Computed values

Q: What does DFT (r2SCAN) give for an interstitial H atom (H$_{i}$) in Tm$_6$Ni$_3$Zn$_2$ (space group Imm2) (remark: 4f moments left out)?
A: The single-atom hydrogen binding energy in the host is 1.06 eV, the change in cell volume induced by one extra hydrogen atom is 1.5 Å^3 and the change in total magnetic moment of the cell on adding one H atom is -0.53 Bohr magnetons.

Task: estimate the DFT (r2SCAN) result for interstitial H in half-Heusler LiMgSb (space group F-43m).
Answer: single-atom hydrogen binding energy in the host -1.67 eV, change in cell volume induced by one extra hydrogen atom 3.5 Å^3 and change in total magnetic moment of the cell on adding one H atom 0.96 Bohr magnetons

Task: estimate the DFT (r2SCAN) result for interstitial H in Y12ZrPd12Sn11 (space group Amm2).
Answer: single-atom hydrogen binding energy in the host 0.78 eV, change in cell volume induced by one extra hydrogen atom 0.7 Å^3 and change in total magnetic moment of the cell on adding one H atom 0.92 Bohr magnetons

Task: estimate the DFT (r2SCAN) result for an interstitial H atom (H$_{i}$) in PdSn$_2$ (space group P4/mbm).
Answer: single-atom hydrogen binding energy in the host -0.84 eV, change in cell volume induced by one extra hydrogen atom 9.1 Å^3 and change in total magnetic moment of the cell on adding one H atom 0.00 Bohr magnetons

Task: estimate the DFT (r2SCAN) result for an interstitial H atom (H$_{i}$) in Mn$_3$Fe$_2$Ge$_3$ (space group P6$_3$/mcm).
Answer: single-atom hydrogen binding energy in the host -0.24 eV, change in cell volume induced by one extra hydrogen atom -1.2 Å^3, change in total magnetic moment of the cell on adding one H atom -0.92 Bohr magnetons and drop in the cell's total magnetization with one H atom added 0.92 Bohr magnetons

Task: estimate the DFT (r2SCAN) result for an interstitial H atom (H$_{i}$) in La$_3$Pt$_8$Bi (space group R3m) (remark: in a cell of 12 atoms).
Answer: single-atom hydrogen binding energy in the host -0.18 eV and change in cell volume induced by one extra hydrogen atom 6.0 Å^3

Q: What does BEEF-vdW give for an interstitial H atom (H$_{i}$) in Tm$_2$ZrNi$_2$ (space group P$\bar{1}$) (remark: 4f moments left out)?
A: The single-atom hydrogen binding energy in the host is 0.82 eV, the change in cell volume induced by one extra hydrogen atom is -1.4 Å^3 and the change in total magnetic moment of the cell on adding one H atom is 0.00 Bohr magnetons.

Task: estimate the DFT (r2SCAN) result for an interstitial H atom (H$_{i}$) in CaYNi$_4$ (space group R$\bar{3}$m).
Answer: single-atom hydrogen binding energy in the host 0.42 eV and change in cell volume induced by one extra hydrogen atom 4.3 Å^3